Calculated properties

HSE06 hybrid DFT gives rhombohedral CdZnSeTe in R3m, rhombohedral a calculated smallest direct gap of 0.811 eV.